{"formula": "CaCo4Sn4Ge2", "sg": "I-42m, #121", "xc": "r²SCAN", "compression modulus [GPa]": 115}
{"formula": "HfVCAs", "sg": "P63mc, #186", "xc": "r²SCAN", "compression modulus [GPa]": 191}